Task: estimate the r2SCAN result for MnPd$_{14}$Al (space group P4/mmm, No. 123).
Answer: absolute value of eQV_zz/h at the aluminum nucleus 1.41 MHz and highest-frequency Al NQR line 0.424 MHz

Q: What does r2SCAN give for β-Au$_{2}$CuAl?
A: The Im ε$_{inter}$ at ħω = 0.5 eV is 10, the Im ε$_{inter}$ at ħω = 0.75 eV is 19, the Im ε$_{inter}$ at ħω = 1 eV is 7.7, the Im ε$_{inter}$ at ħω = 1.25 eV is 4.0, the Im ε$_{inter}$ at ħω = 1.5 eV is 3.6 and the Im ε$_{inter}$ at ħω = 2 eV is 5.1.

Q: What does r2SCAN+U give for Li$_{3}$Ni$_{2}$Co$_{2}$O$_{8}$ (space group P-1, No. 2)?
A: The convex hull distance ΔE$_{hull}$ is 63 meV/atom and the mass density is 4.80 g/cm^3.

Q: What does r2SCAN give for rhombohedral YOF?
A: The conduction-band effective mass parallel to the ab plane is 0.92 m_0.